First-principles data

With PET-OMat-S (machine-learned potential), we obtain for MoMnFeGa (space group F-43m) a longitudinal acoustic velocity (polycrystalline average) of 6.256 km s⁻¹, a speed of sound (shear waves, polycrystal) of 3.218 km s⁻¹ and a Debye temperature derived from elastic moduli of 461.4 K.
With MACE-MPA-0 (machine-learned potential), we obtain for DyCuPb (space group F-43m, cubic) a longitudinal acoustic velocity (polycrystalline average) of 3.535 km s⁻¹, a speed of sound (shear waves, polycrystal) of 2.003 km s⁻¹ and a Debye temperature derived from elastic moduli of 231.1 K.